First-principles data

[DFT-r2SCAN] Ba2MgB2S6 in C2/m, no. 12, (001) slab, Ba termination above 2 S, from the bulk band edges: ionization energy = 4.72 eV
[DFT-HSE06] V2O5 in Pnma, (001) surface, ending in V over 2 O (out of VO2), O, V (out of VO2) and 2 O, from the bulk band edges: ionization energy = 9.16 eV
[DFT-r2SCAN] Sr6Y2Al4O15 in C2, no. 5, (001) slab, a half-occupied layer of Sr termination above O, from the bulk band edges: ionization energy = 3.97 eV
[DFT-r2SCAN] Ca2AlTaO6 in P2_1/c, no. 14, (010) slab, a half-occupied layer of O termination above a half-occupied layer of O, Ca, O, AlTa, O, Ca and 2 O, from the bulk band edges: ionization energy = 7.77 eV
[DFT-r2SCAN] orthorhombic strontium hafnate in Pnma, no. 62, (010) slab, O termination above Hf, from the bulk band edges: ionization energy = 6.07 eV
[DFT-HSE06] åkermanite-type Sr2CoSi2O7, (110) slab, SiO termination above 2 O, from the bulk band edges: ionization energy = 6.01 eV
[DFT-r2SCAN] Mg3HgS4 in Pmn2_1, no. 31, (100) slab, Mg2S2 termination above MgHgS2, from the bulk band edges: ionization energy = 6.51 eV
[r2SCAN+rVV10] stannous sulfate in Pnma, no. 62, (001) slab, O termination above O and S, from the bulk band edges: ionization energy = 7.70 eV
[DFT-r2SCAN] RhVO4 in Cmcm, (001) surface, ending in half a plane of Rh over O, from the bulk band edges: ionization energy = 5.68 eV
[DFT-HSE06] Ag3(NO3)2(N3) in Cmc2_1, no. 36, (100) slab, AgN3 termination above O, from the bulk band edges: ionization energy = 6.43 eV
[DFT-HSE06] fergusonite lutetium niobate in C2/c, no. 15, (110) slab, LuO termination above O, from the bulk band edges: ionization energy = 6.60 eV
[DFT-HSE06] 33R-silicon carbide in R3m, no. 160, (01-12) slab, C termination above Si, C, Si (out of SiC) and C, from the bulk band edges: ionization energy = 6.58 eV; vs experiment: SiC (phase not stated): ionisation energy = 6.5 eV (approximate value)
[DFT-HSE06] rhenium oxytetrafluoride in C2/c, no. 15, (001) slab, F (out of ReF2) termination above O, F, Re, 2 F, F, F, ReF (out of ReF2), F, O, O, F, ReF2, O, F, F, Re, F, 2 F, 2 F, F, Re, F, F, O, ReF2 and F, from the bulk band edges: ionization energy = 8.05 eV
[DFT-HSE06] cubic perovskite CsCdF3 in Pm-3m, (110) surface, ending in half a plane of F over CsCdF, from the bulk band edges: ionization energy = 8.75 eV
[r2SCAN+rVV10] tetradymite-type Sb2Te2Se, (01-18) slab, Te termination above Sb, from the bulk band edges: ionization energy = 4.58 eV
[DFT-r2SCAN] Y4GeO8 in Pnma, no. 62, (100) slab, 2 O termination above Y and Ge, from the bulk band edges: ionization energy = 5.96 eV
[DFT-HSE06] TeSe5 in C2, no. 5, (100) slab, 2 Se termination above TeSe, from the bulk band edges: ionization energy = 5.42 eV
[DFT-r2SCAN] Cs3U2O6(PO4) in C2/c, no. 15, (111) slab, O termination above 0.5 Cs (out of CsO) and O, from the bulk band edges: ionization energy = 5.63 eV
[r2SCAN+U] CrMoO4F in P4/nmm, no. 129, (001) slab, CrO4F termination above 2 Mo, from the bulk band edges: ionization energy = 7.09 eV
[r2SCAN+U] Na4Fe2O5 in P2_1/c, no. 14, (10-2) slab, O termination above Na2FeO, from the bulk band edges: ionization energy = 4.52 eV
[DFT-HSE06] stannite Cu2HgGeS4 in I-42m, no. 121, (001) slab, a half-occupied layer of Cu termination above 2 S, from the bulk band edges: ionization energy = 5.39 eV
[DFT-r2SCAN] Na2BaMg(PO4)2 in P-3, no. 147, (10-10) slab, O termination above NaPO, from the bulk band edges: ionization energy = 7.26 eV
[DFT-HSE06] Rb3PO4 in Pnma, (100) surface, ending in O over 2 Rb, from the bulk band edges: ionization energy = 5.89 eV
[r2SCAN+rVV10] In2AlSb3 in I-4m2, no. 119, (001) slab, a half-occupied layer of In termination above Sb and In, from the bulk band edges: ionization energy = 4.49 eV